Calculated properties

Task: estimate the hybrid DFT (HSE06) result for the (0 1 0) face of orthorhombic Cu₂CoSc₃ (Cmmm, no. 65) (6.7 Å slab) (remark: doubtful).
Answer: largest local spin magnetic moment μ_spin 1.587 μB

Task: estimate the PET-MAD-S 1.6 (machine-learned potential) result for hexagonal RuLa (P6₃/mmc, no. 194) (remark: without LO-TO splitting).
Answer: highest optical phonon frequency at Γ 285 cm-1

Q: What does DFT (r2SCAN) give for tetragonal CoRuSc₆ (I4/mmm, no. 139)?
A: The net spin moment is 0.41 Bohr magnetons per atom.

Task: estimate the hybrid DFT (HSE06) result for a (001) thin film of Al₂CoHf (~13 Å thick, indexed on the ordered crystal's axes, outermost Al replaced by In).
Answer: density of electronic states g(E) within roughly 0.2 eV on either side of the Fermi level 0.251 states/eV per atom

Task: estimate the DFT (r2SCAN) result for a silicon atom occupying an indium lattice site (Si_In) in rhombohedral InCaB₂O₆ (R-3, no. 148) (1-in-4 replacement).
Answer: substitution energy -4.04 eV

Q: What does LMBJ give for Be3HgTe2S2 (Cmm2)?
A: The conduction-band effective mass is 0.21 m_e.

Task: estimate the DFT (PBEsol) result for a (0001) thin film of In₃Ir₂ (≈11-Å-thick layer).
Answer: unit cell dimension a 4.490 Å, average nearest-neighbour interatomic distance 2.728 Å and vertical distance between the top and bottom atoms 9.382 Å

Task: estimate the DFT (r2SCAN) result for a molybdenum atom occupying a strontium lattice site (Mo_Sr) in tetragonal strontium hafnate (1-in-8 replacement).
Answer: calculated max. energy gap near E_F 1.599 eV
Experimentally, undoped SrHfO3 (cubic perovskite, Pm-3m) has a band gap of 6.1 eV.